Formula & Space group & System & Theory & Remark & Result \\
\hline
Y2Pd2Au & P4/mbm & (100) surface, 14.8 Å film & LDA & - & electron work function 3.73 eV \\
Mo₄S₅Se₂Te & #6 & atomically thin sheet, 3L & rVV10 & - & energy of cleavage 0.50 J m-2 \\
Mg4Ag5Bi & P4/mmm & - & r2SCAN & doubtful & average DOS within approximately ±0.4 eV of the Fermi level 0.252 states/eV per atom \\
La₄ZnAl₂ (10-11) & #166 & 8.9 Å thin film & r2SCAN & - & avg. NN distance rNN 3.114 Å; slab thickness d between the centres of the outermost atoms 7.508 Å; minimum nearest-neighbour distance 3.084 Å \\
Zr₃TaWC₅ & #160 & hafnium replacing zirconium (HfZr) (site 3 of 3), substitution level 1/12 & r2SCAN+SOC & doubtful: it includes the strain energy of another functional's geometry & substitution energy -0.54 eV \\
Fe₃Co₂Ni₂ (11-20) & #160 & 4.9 Å thin film & r2SCAN & - & avg. NN distance rNN 2.377 Å; slab thickness d between the centres of the outermost atoms 3.887 Å; minimum nearest-neighbour distance 2.306 Å \\
Sc₄Sb₃Te & #65 & - & PET-OMat-S (machine-learned potential) & - & bulk modulus B0 65 GPa \\
fcc iron & - & substitutional aluminum dopant (AlFe), substitution level 1/27 & r2SCAN & - & a-axis lattice constant 3.651 Å; mean distance between the dopant and its 12 nearest neighbours 2.574 Å; change in average atomic volume -0.145 % \\